formula, case, method, remark, U_eff = E(q+1) + E(q−1) − 2E(q) at q = 0 [eV]
H_i near the o-HfO₂(100)/a-SiO₂ interface, "3.5 Å into the orthorhombic HfO2 from interface 1, bonded to 1 O at charge +1, bonded to 3 Hf at charge -1", TASK, "one site in one model; the H stays a proton, with its electrons on the stack's own atoms; the same calculation in HSE06 missed its lab check", -3.41